- Sb<sub>2</sub>S<sub>2</sub>Te, ultrathin sheet: HSE06+D3 calculated energy band gap 1.5 eV
- hexagonal MnAl<sub>2</sub>Ga (space group P6<sub>3</sub>/mmc): r²SCAN (remark: doubtful) average volume per atom 15 Å^3/atom
- orthorhombic CdPbAsP (space group I2<sub>1</sub>2<sub>1</sub>2<sub>1</sub>), SL with (m, n) = (1, 1): GGA-PBEsol average volume per atom 28 Å^3/atom
- monoclinic Rb<sub>4</sub>CuAgP<sub>2</sub> (space group C2/m), SL with (m, n) = (1, 1): r²SCAN average electron effective mass 0.47 m0
- monoclinic MnPtSe<sub>4</sub> (space group C2/m): DFT-LDA average volume per atom 19 Å^3/atom
- orthorhombic MgFePt<sub>2</sub> (space group Pmmm): OFR2 electronic density of states near the Fermi level (within about 0.4 eV) 0.518 states/eV per atom, spin polarisation in the vicinity of the Fermi level -50.43 %, highest spin magnetic moment among all atomic sites 3.158 μ_B
- rhombohedral TiTaRuNi<sub>3</sub> (space group R3m): HSE average volume per atom 13 Å^3/atom
- orthorhombic BaCoRhAsP (space group C222), SL with (m, n) = (1, 1): PET-OMat-S (machine-learned potential) E<sub>form</sub> -0.8 eV per atom